Calculations on BiAuNa2 (space group Cmcm, No. 63) (temperature: 600, doping: 19) with scattering in proportion to the density of states in r2SCAN with spin-orbit coupling yield a Seebeck coefficient with 10¹⁹ electrons per cm³ at 600 K, with scattering in proportion to the density of states of -235 μV/K and a Seebeck coefficient with 10¹⁹ holes per cm³ at 600 K, with scattering in proportion to the density of states of 173 μV/K.